Within HSE06 hybrid DFT, near-interface V_O, a-Al₂O₃ on bixbyite In₂O₃(001) (at a depth of 5.1 Å in amorphous Al₂O₃ from interface 2, 3-fold coordinated by Al) (remark: one site in one model; one charge is only metastable; a nearby site is lower; a lower state of another sort isn't counted; the defect moves or rebonds away from this site; a lower structure may be missing; this method missed its lab check; includes rebonding) is found to have a vertical level above valence band of bixbyite In2O3 (charge +1 to +2) of 1.90 eV, a relaxation energy after the vertical transition from charge +1 to +2 of 2.66 eV and a total mass-weighted displacement, +2/+1 of 11.1 amu^½ Å.